[HSE06] diamond cubic Si (Fd-3m), Cr on Si's site, charge 0, spin 1, about Td symmetry, nucleus: Cr with 4 Si at 2.44 to 2.45 Å, part of the defect and with the most spin (remark: transition-metal guests' couplings missed their lab check; may be spin-contaminated; the orbital term is left out, and may be large): ⁵³Cr principal hyperfine coupling constant (smallest in magnitude) = 10.2 MHz, second-strongest principal component of the chromium-53 hyperfine interaction = 10.2 MHz, largest-magnitude principal value of the ⁵³Cr hyperfine tensor = 10.2 MHz, core-electron part of the ⁵³Cr isotropic HFCC = 95.1 MHz